First-principles data

- aqueous species Al(C5H8NO4)(OH)(H2O)4⁺, octahedral, singlet, ligand bound by 1 carboxyl O, protonated at amine N; ligand, in any protonation state: L-glutamate: ωB97M-V/SMD//B3LYP-D4 with no outer waters Al-O(carboxyl) bond order (Wiberg) 0.40, Al–OH Wiberg bond index 0.58, lowest Al–OH2 Wiberg bond index 0.32, maximum Al–OH₂ Wiberg bond index 0.36